Simulation summary

crystal	space group	system	theory	remark	energy relative to the P3m1 phase [meV per atom]
4H-SiC	-	-	non-SCC DFTB (tight binding)	-	3.42
ZnSnAs2	P-4m2	-	PET-OMat-S (machine-learned potential)	-	-36.68
Cd₂SeTe	P-4m2, #115	-	GGA-PBEsol	-	-4.17
AgSn	Pm-3m, #221	-	PET-OMAD-S (machine-learned potential)	-	-12.43
Mg₃ZnO₄	Pm-3m, #221	-	PBE+D3	doubtful: it includes the strain energy of another functional's geometry	-69.14
ZnS	P6₃/mmc, #194	-	PET-OMat-S (machine-learned potential)	-	343.2
CuPt-ordered In2PAs	R3m	-	PBEsol+D3(BJ)	-	-1.59
CoPd	R-3m, #166	-	PET-OMat-S (machine-learned potential)	-	42.08
Ge₂Si	I4/mmm, #139	-	PET-OMat-S (machine-learned potential)	-	378.8
delafossite CuAlO₂	R-3m, #166	-	r²SCAN	-	-486.3
2H-SiGe	-	-	GGA-PBEsol	doubtful: it includes the strain energy of another functional's geometry	14.89
CuAu-I ordered InGaAs2	P-4m2	-	GGA-PBE	-	-17.50
HgMgSe₂	P6₃mc, #186	-	r²SCAN+rVV10	doubtful: it includes the strain energy of another functional's geometry	5.66
wurtzite GeC	P6₃mc, #186	starting prototype: wurtzite	revTPSS	doubtful: it includes the strain energy of another functional's geometry	1.85
ZnSnS₃	P3m1, #156	input geometry with Cm symmetry	PBE+D3	doubtful: it includes the strain energy of another functional's geometry	0.05
NaSbTe₂	P4/mmm, #123	-	BLYP	-	54.58
TlSe-type InGaTe₂	-	-	PET-MAD-S 1.6 (machine-learned potential)	doubtful: it includes the strain energy of another functional's geometry	89.11